| Formula | Symmetry | System | Method | Binding energy of the lowest direct exciton [eV] | Energy of the lowest bright exciton [eV] | Refractive index at 589 nm with excitons |
|---|---|---|---|---|---|---|
| BaP2O4H4 | Ccce | - | G0W0+BSE | 1.329 | 6.449 | 1.722 |
| C4H11NO2S | Pmn21 | +1.12% [100]/[001] shear strain | G0W0+BSE | 1.671 | 8.003 | 1.603 |